* gas-phase dissociative electron attachment e⁻ + SiF3(OtBu) → SiF2(OtBu) + F⁻: PBE0-D3(BJ)//ωB97X-D3(BJ) (remark: not checked against measurements) thermochemical reaction threshold ΔE(0 K) 3.55 eV
* α-quartz SiO2 (P3221), pair made of an O vacancy and a Si vacancy, charge -1, spin 1/2, about C1 symmetry, nucleus: O with 2 Si at 1.60 to 1.65 Å, 5.05 Å from the atom with the most spin: PBEsol on HSE06 geometries ¹⁷O isotropic hyperfine coupling constant -14.7 MHz, anisotropic ¹⁷O hyperfine coupling constant b (A∥ = a + 2b) -4.66 MHz, ¹⁷O nuclear quadrupole coupling e²Qq/h -5.64 MHz, local spin population from Voronoi analysis 0.028 electrons
* Ge (Fd-3m), Ga on Ge's site at the intrinsic stacking fault on (111), in the q = -1 charge state: PBEsol on rescaled r2SCAN geometries (VASP) (remark: not checked against measurements) segregation energy at the site closest to the fault plane (negative = bound) 0.026 eV, minimum segregation energy among sites near the fault, negative if attractive 0.010 eV
* amorphous GaZnO_x (Ga/Zn = 1/1), O vacancy (charge +1; the missing O was bonded to 1 Ga and 2 Zn; nearest metals Zn at 1.7 Å, Ga at 1.9 Å, Zn at 2.1 Å, Ga at 3.1 Å and Ga at 3.4 Å): HSE06 on r2SCAN geometries (remark: not checked against measurements; a learned potential made the glass; this form is never the stable one in HSE06) RMS field spread σ_B of the whole In, Ga and H EPR hyperfine pattern about its center of gravity 44.7 mT, RMS field spread σ_B of the whole In, Ga and H EPR hyperfine pattern about its center of gravity (largest single-nucleus contribution excluded) 2.4 mT, spin PR (fraction of the ~160-atom supercell) 0.043
* amorphous Al2O3 with 7.2 OH per nm², reaction O-H* + Hf(NMe2)4 → O-Hf(NMe2)3* + HNMe2 (Hf(NMe2)4 = tetrakis(dimethylamido)hafnium) at a full inhibitor layer of acetylacetone (enol) (bound by Hacac + OH* → C5H7O2* + H2O; 3.6 per nm²), 1.11 nm² cell: HSE06-D3(BJ)//r2SCAN+rVV10 (remark: not checked against measurements; one patch of a glass that a learned potential made; the slab has a lower form) ΔE_rxn (separated reactants → separated products) 0.28 eV
* reaction NiCl* → Ni* + Cl* on Ni-terminated δ-Ni2Si(100) (axes b < a < c): harmonic transition-state theory on rev-vdW-DF2 (remark: this method missed its lab check on barriers) log10 k_fwd (s⁻¹) at 200 °C 9.9, log10 k_fwd (s⁻¹) at 300 °C 10.3, log10 k_fwd (s⁻¹) at 400 °C 10.7, log10 of the reverse rate constant in s⁻¹ at 300 °C, per site at unit coverages 11.5
* a-InGaZnO4 obtained at a quenching rate of 270 K ps⁻¹, In atom (bonded to 5 O; 3.97 Å from the defect) at interstitial H (charge -1; as H on metal; nearest metals Zn at 1.6 Å, In at 2.1 Å, Ga at 2.3 Å, Ga at 2.9 Å and Ga at 3.0 Å): DFT (r2SCAN) (remark: not checked against measurements; a learned potential made the glass; usually not the lowest form at this charge; without the cell's charged background, about 0.2 eV higher per unit of positive charge; with the core hole its sign may differ) initial-state ΔBE(In 1s) vs. the In mean in the defect-free film 0.15 eV, initial-state contribution to the In 1s binding energy shift, referenced to the same atom with no defect present 0.09 eV
* bare Si(100), with buckled dimers (p(2×2)), I atom (bonded to Si of the surface) of reacted HI (split into I (on Si) and H (on Si)), coverage 0.85 per nm²: HSE06 ΔSCF on r2SCAN+rVV10 geometries (remark: its lab check passed, but had no case like this; other products may be lower) I 3d5/2 XPS binding energy referred to the vacuum level of the surface before adsorption and calibrated to a single measured peak 624.52 eV
* addition of H2O to aqueous [BF(OH)2] with loss of H⁺ to form [BF(OH)3]⁻: LC-ωPBE-D3(BJ)/SMD//B3LYP-D4 with no outer waters and a literature proton hydration energy (remark: the same calculation in ωB97M-V/SMD missed its lab check; the method's mean absolute error on like measurements is 4.1 log units) −log₁₀ K_a (T = 25 °C) 6.9
* gas-phase reaction GaMe2(OH) → GaMe2 + OH: PBE0-D3(BJ) r(Ga-O), leaving ligand, reactant geometry 1.796 angstrom, total Wiberg-Mayer bond order to the leaving ligand 0.87, relaxed force constant of the breaking bond 343 N/m, total Bader charge of the departing ligand in the reactant complex -0.67 e, vertical electronic dissociation energy (unrelaxed fragments) 460 kJ mol⁻¹
* clean W(110) surface, O atom (bonded to 3 W of the surface) of the adsorbed product of the step MoO2Cl2 → MoOCl2* + O*, θ = 0.88 nm⁻²: PBEsol ΔSCF on r2SCAN+rVV10 geometries (remark: not checked against measurements; the product may have lower forms) O 1s BE shift (after adding the work function of the surface without adsorbates, reference: O attached to Mo in MoO2Cl2 vapor) -2.80 eV
* gas-phase dissociative electron attachment e⁻ + SeCl(OMe) → SeCl⁻ + OCH3: ωB97M-V//ωB97X-D3(BJ) (remark: not checked against measurements) thermochemical reaction threshold ΔE(0 K) -0.14 eV
* Br-covered Al(110) at a coverage of 6.7 Br atoms/nm², starting from the clean surface, reaction HBr(g) → Br(surface) + 1/2 H2(g), 0.90 nm² surface cell: rev-vdW-DF2//r2SCAN+rVV10 (remark: r2SCAN+rVV10 missed its lab check) mean energy of reaction for building up this coverage from zero -1.52 eV
* gas-phase reaction Al(CH3CH(CH3)O)(N(CH3)2)2 → AlH(N(CH3)2)2 + CH3C(CH3)O: rev-vdW-DF2//PBE0-D3(BJ) (remark: not checked against measurements) reaction enthalpy at 298 K 157.2 kJ mol⁻¹
* loss of a C atom from CH2C* to the Ru(10-11) surface, leaving CH2* + C*: rev-vdW-DF2 (remark: this method missed its lab check) barrier height from the adsorbed reactant to the transition state 1.12 eV
* unimolecular gas-phase decomposition of Rh(C2H4)(CO) to Rh(C2H4) + CO: r2SCAN-D4//ωB97X-D3(BJ) (remark: not checked against measurements) dissociation energy at 0 K 2.12 eV
* Si (Fd-3m) with Tl on 1.56% of the Si sites (7.7×10²⁰ cm⁻³), periodic array of neutral dopants, at the undoped r2SCAN lattice, no spin-orbit coupling: HSE06 on r2SCAN geometries (remark: not checked against measurements) energy difference between the valence band edge and the Fermi level (E_v − E_F) 0.226 eV, depth of the Fermi level below the CBM 1.147 eV
* gaseous Ni(CO)(CNMe), name: carbonyl(methyl isocyanide)nickel: r2SCAN-D4//ωB97X-D3(BJ) (remark: not checked against measurements; the double hybrid and the other functionals disagree) ionisation energy (vertical) 7.00 eV, adiabatic ionisation potential (AIP) 7.03 eV
* gaseous ZrS, name: zirconium monosulfide: r2SCAN-D4//ωB97X-D3(BJ) (remark: not checked against measurements) vertical detachment energy (VDE) of the anion 1.21 eV
* the reaction CH3NHC* → CH3NC* + H* on Al/Co-terminated CoAl(110): optB88-vdW//rev-vdW-DF2 (remark: not checked against measurements) ΔE_rxn (species adsorbed separately) -0.07 eV
* As-doped wurtzite GaN (2.08% anion substitution), Ga48N47As supercell, zero stress, monodomain: DFT-LDA (remark: the same calculation in r2SCAN+rVV10 missed its lab check) piezoelectric strain coefficient d33 2.6 pm/V, piezoelectric strain coefficient d31 -1.4 pm/V, piezoelectric strain coefficient d15 -3.2 pm/V, film piezoelectric modulus d33,f under substrate clamping, along c 1.94 pm/V
* the aqueous equilibrium [CrO2(O2)(H2O)] ⇌ [CrO2(O2)(OH)]⁻ + H⁺, ligand, in any protonation state: peroxide: r2SCAN-D4/SMD//B3LYP-D4 with no outer waters and a literature proton hydration energy (remark: the same calculation in ωB97M-V/SMD missed its lab check; the method's mean absolute error on like measurements is 4.0 log units) −log₁₀ K_a (T = 25 °C) -4.3
* In-Ga-Zn oxide (amorphous, 2:1:1 metal atomic ratio), O atom (bonded to 2 In and 1 Ga; 3.29 Å from the defect) at an O vacancy holding one H (charge -1; as H on metal; the missing O was bonded to 3 In and 1 Ga; nearest metals In at 1.8 Å, In at 2.4 Å, Ga at 2.6 Å, In at 3.5 Å and In at 3.6 Å): DFT (r2SCAN) (remark: not checked against measurements; a learned potential made the glass; it may ionize in a larger cell; metals trap two of the electrons, and in HSE06 such forms are almost never as stable as charge +1; includes a lasting rearrangement of the glass; without the cell's charged background, about 0.2 eV higher per unit of positive charge; with the core hole its sign may differ) initial-state ΔBE(O 1s) vs. the O mean in the defect-free film -0.45 eV, initial-state contribution to the O 1s binding energy shift, referenced to the same atom with no defect present -0.29 eV
* aqueous cleavage of the Si-H bond of Si(SiH3)(PH2)(OH)-H (a cluster model of silicon with phosphorus) by OH⁻, plus 3 explicit H2O, etchant conc. 1 M, proceeding associatively: ωB97M-V/C-PCM//B3LYP-D4 (remark: this method missed its lab check) relative free energy of the product complex (PC) at 25 °C, with the sum of the isolated reactants set to zero -95.6 kJ mol⁻¹